{"compound": "SiGe (Ge fraction 0.755)", "space_group": "#227", "system": "random alloy", "method": "r²SCAN", "volume [Å³/atom]": 22}
{"compound": "ilmenite-type MgGeO3", "system": "germanium vacancy defect", "method": "r2SCAN with HSE06 band edges", "transition level above valence band (-3/-4) [eV]": 4.54, "transition level below conduction band (-3/-4) [eV]": 1.40}
{"compound": "beta-TeO3", "system": "carbon at the oxygen position, at the chemical potentials of the host's decomposition phases", "method": "r2SCAN with HSE06 band edges", "remark": "further charges may be stable", "formation energy with Fermi level at valence band top (charge -2) [eV]": 13.68}
{"compound": "(100) La6P2Se3S surface", "space_group": "#12", "system": "outermost layer La2PSe, subsurface La2SeS", "method": "r2SCAN+rVV10", "work function [eV]": 2.6}
{"compound": "zircon-type ZrSiO4", "space_group": "#141", "system": "diffusion of interstitial phosphorus, singly negative", "method": "r²SCAN", "migration barrier (along [0 0 1]) [eV]": 0.83, "upper bound on the migration barrier (in all three dimensions) [eV]": 1.44}
{"compound": "type-II clathrate Ge", "system": "substitutional aluminum atom, 96g site at (0.07, 0.07, 0.37), under growth conditions most favorable to the defect", "method": "r2SCAN with HSE06 band edges", "formation energy with Fermi level at valence band top (charge 0) [eV]": 1.15, "formation energy with Fermi level at valence band top (charge -1) [eV]": 1.40}
{"compound": "Sr3SbBO3", "space_group": "#194", "system": "nitrogen at the oxygen position", "method": "r2SCAN with HSE06 band edges", "remark": "further charges may be stable", "zero phonon line (electron capture at charge 0) [eV]": 2.00, "relaxation energy (electron capture at charge 0) [eV]": 0.67, "mean phonon energy (electron capture at charge 0) [meV]": 70, "lower bound on the Huang Rhys factor (electron capture at charge 0)": 9.6, "classical barrier to nonradiative capture (electron capture at charge 0) [eV]": 0.65, "emission peak if radiative (electron capture at charge 0) [eV]": 1.32}
{"compound": "α-Mo3Bi2O12", "system": "interstitial bismuth", "method": "HSE", "transition level above valence band (+3/+2) [eV]": 2.67, "transition level below conduction band (+3/+2) [eV]": 1.01}
{"compound": "AlInAs2", "space_group": "#160", "system": "self-trapped hole", "method": "r2SCAN+rVV10", "remark": "no self-trapped carrier was found", "trapping energy [eV]": 0.00}
{"compound": "SnTiCa2Si2O10", "space_group": "#2", "system": "aluminum at the titanium position", "method": "r2SCAN with HSE06 band edges", "unpaired electrons (charge +1)": 0.00, "unpaired electrons (charge 0)": 1, "unpaired electrons (charge -1)": 0.00}
{"compound": "In2AlN3", "space_group": "Cmc21", "system": "Mg on Al's site", "method": "r2SCAN with HSE06 band edges", "remark": "further charges may be stable", "transition level above valence band (0/-1) [eV]": 0.58, "transition level below conduction band (0/-1) [eV]": 1.48}
{"compound": "Y2MoO12Se3", "space_group": "#2", "system": "oxygen vacancy defect, 2i, frac. coords. 0.04 0.19 0.39, growth conditions minimizing the defect's E_form", "method": "r2SCAN with HSE06 band edges", "remark": "further charges may be stable", "formation energy with Fermi level at valence band top (charge +2) [eV]": -1.94, "formation energy with Fermi level at valence band top (charge +1) [eV]": -0.23, "formation energy with Fermi level at valence band top (charge 0) [eV]": 1.90}
{"compound": "triclinic Mg2B2O5", "system": "silicon at the boron position, 2i Wyckoff site with reduced coordinates (0.2, 0.68, 0.36)", "method": "r2SCAN with HSE06 band edges", "emission width at 300 K (hole capture at charge -1) [eV]": 1.02}
{"compound": "LaAlGe", "space_group": "I41md", "system": "dilute B solute on Ge's site", "method": "r²SCAN", "remark": "with a chemical potential of -1.18 eV for the replaced atom", "heat of solution from its element [eV]": 0.18}
{"compound": "Hf3Lu4O12", "space_group": "#2", "system": "oxygen vacancy defect, 2i Wyckoff site with reduced coordinates (0.17, 0.43, 0.57)", "method": "HSE", "transition level above valence band (+2/+1) [eV]": 3.89, "transition level below conduction band (+2/+1) [eV]": 2.31, "transition level above valence band (+1/0) [eV]": 4.17, "transition level below conduction band (+1/0) [eV]": 2.03}
{"compound": "AgCuGa2Te2Se2", "space_group": "C2", "system": "Te on Se's site, in the growth that favours it most", "method": "r2SCAN+rVV10 with HSE06 band edges", "formation energy with Fermi level in mid gap [eV]": -0.07}